DFT results

transition-state theory on ωB97M-V//r²SCAN+rVV10 predicts that the reaction Zr(NMe2)4 → ZrC8H24N4* (in which the surface's N-Si bond parts; Zr(NMe2)4 = tetrakis(dimethylamido)zirconium) on amorphous Si<sub>3</sub>N<sub>4</sub> surface with 4.3 NH<sub>2</sub> nm⁻² and 4.3 NH nm⁻² (surface cell area 1.16 nm², p = 10 Pa) (remark: r2SCAN+rVV10 missed its lab check on sticking probabilities; its edge-sharing tetrahedra may be unusually reactive; one patch of a glass that a learned potential made; the slab has a lower form; with estimated vibrations) has a log10 of the surface reaction rate constant relative to the adsorbed state, k in s⁻¹, T = 250 °C of -1.5.
transition-state theory on ωB97M-V//r²SCAN+rVV10 predicts that the reaction O-H* + GeH4 → O-GeH3* + H2 on dried amorphous SiO2, with strained, exposed Si and 1.4 free OH per nm² (1.45 nm² cell, gas at 10 Pa) (remark: r2SCAN+rVV10 missed its lab check on sticking probabilities; one patch of a glass that a learned potential made; the slab has a lower form; with estimated vibrations) has a log10 of the surface reaction rate constant relative to the adsorbed state, k in s⁻¹, T = 250 °C of -7.9.
transition-state theory on optB88-vdW//r²SCAN+rVV10 predicts that the reaction Mo(PhEt)2 → Mo(PhEt)* + PhEt* (Mo(PhEt)2 = bis(ethylbenzene)molybdenum) at a full inhibitor layer of pyridine (bound by pyridine → C5H4N* + ½ H2; 4.5 per nm²) on bare TiN(100) slab (surface cell area 1.78 nm², p = 10 Pa) (remark: not checked against measurements; from a constrained structure, not a true saddle; its electronic state is in doubt; with estimated vibrations) has a log10 of the surface reaction rate constant relative to the adsorbed state, k in s⁻¹, T = 250 °C of -69.2.
transition-state theory on rev-vdW-DF2//r²SCAN+rVV10 predicts that the reaction Hf(OtBu)4 → C16H35HfO4* + H* (by C-H scission; Hf(OtBu)4 = tetrakis(tert-butoxo)hafnium) at a full inhibitor layer of aniline (bound by aniline → C6H6N* + ½ H2; 1.9 per nm²) on bare Ru(0001) (1.57 nm² cell, gas at 10 Pa) (remark: not checked against measurements; with estimated vibrations) has a log10 of the surface reaction rate constant relative to the adsorbed state, k in s⁻¹, T = 250 °C of 3.2.
transition-state theory on ωB97M-V//r²SCAN+rVV10 gives the reaction O-[C3H9Si]* + Hf(NMe2)4 → O-Hf(NMe2)3* + [C3H9Si]NMe2 (Hf(NMe2)4 = tetrakis(dimethylamido)hafnium) at a full inhibitor layer of (diethylamino)trimethylsilane (bound by SiMe3(NEt2) + H* → SiC3H9* + C4H11N; 2.5 per nm²), less one molecule per cell, on a-HfO<sub>2</sub> with an OH site density of 6.7 sites/nm² (surface cell area 1.19 nm², p = 10 Pa) (remark: not checked against measurements; an unconfirmed saddle; one patch of a glass that a learned potential made; other bonds change too; with estimated vibrations) a log10 of the surface reaction rate constant relative to the adsorbed state, k in s⁻¹, T = 250 °C of -6.8.
transition-state theory on optB88-vdW//r²SCAN+rVV10 predicts that the reaction O-H* + HfCpCl3 → O-HfCl3* + CpH (HfCpCl3 = trichloro(cyclopentadienyl)hafnium) on amorphous WO3 with 4.1 OH per nm² (a model of tungsten's native oxide) (1.46 nm² cell, gas at 10 Pa) (remark: r2SCAN+rVV10 missed its lab check on sticking probabilities; one patch of a glass that a learned potential made; with estimated vibrations) has a log10 of the surface reaction rate constant relative to the adsorbed state, k in s⁻¹, T = 250 °C of 4.4.
transition-state theory on optB88-vdW//r²SCAN+rVV10 gives the reaction [C2H3O2]* + MoO2Cl2 → Cl* + [C2H3O2]MoO2Cl* at a full inhibitor layer of acetic acid (bound by AcOH + OH* → C2H3O2* + H2O; 5.4 per nm²), less one molecule per cell, on amorphous Al2O3 with 7.2 OH per nm² (1.11 nm² cell, gas at 10 Pa) (remark: not checked against measurements; one patch of a glass that a learned potential made; the reference layer relaxed to a lower form; the slab has a lower form; with estimated vibrations) a log10 of the surface reaction rate constant relative to the adsorbed state, k in s⁻¹, T = 400 °C of 2.4.
transition-state theory on rev-vdW-DF2//r²SCAN+rVV10 gives the reaction Zr(NMe2)4 → Zr(NMe2)3* + NMe2* (Zr(NMe2)4 = tetrakis(dimethylamido)zirconium) at a full inhibitor layer of acetylacetone (enol) (bound by Hacac → C5H7O2* + ½ H2; 2.7 per nm²) on bare Cu(111) (1.48 nm² cell, gas at 10 Pa) (remark: not checked against measurements; a higher saddle may lie on the way; from a constrained structure, not a true saddle; the inhibitors move aside, over an unknown barrier; with estimated vibrations) a log10 of the surface reaction rate constant relative to the adsorbed state, k in s⁻¹, T = 250 °C of -0.7.